r²SCAN predicts that the V_Ti–I complex in orthorhombic TiSi<sub>2</sub> (titanium silicide) (space group No. 70) (remark: not checked against measurements; the small cell strains the interstitial, raising its energy) has a log10 of the vacancy concentration per host atom required to trap 50% of the I at 100 °C of -33.4, a log10 of the vacancy concentration per host atom required to trap 50% of the I at 400 °C of -18.9 and a log10 of the vacancy concentration per host atom required to trap 50% of the I at 800 °C of -12.2.
r²SCAN predicts that the V_Ir–I complex in tetragonal IrO<sub>2</sub> (iridium oxide) (space group No. 136) (remark: not checked against measurements; the small cell strains the interstitial, raising its energy) has a log10 of the vacancy concentration per host atom required to trap 50% of the I at 100 °C of -115.2, a log10 of the vacancy concentration per host atom required to trap 50% of the I at 400 °C of -63.9 and a log10 of the vacancy concentration per host atom required to trap 50% of the I at 800 °C of -40.1.